With MACE-MPA-0 (machine-learned potential), we obtain for CoAu5Ga2Bi2 in P3m1 a shear modulus (Hill average) of 5.55 GPa, a Young's modulus (Hill average) of 16.19 GPa, an elastic constant C11 of 85.84 GPa, an elastic constant C12 of 73.53 GPa, an elastic constant C13 of 52.45 GPa and an elastic constant C33 of 68.84 GPa.
With LAK, we obtain for Y2ZrC3 in P-3m1 a calculated band gap of 0.00 eV.
With r2SCAN, we obtain for Ba2CuNi3P8 in P-4m2 a volume of 17.8 Å³/atom.
With HSEsol, we obtain for Ag2FeSnS4 in Fmm2 (-1% biaxial strain in the (001) plane) a net moment of 0.00 μB/atom.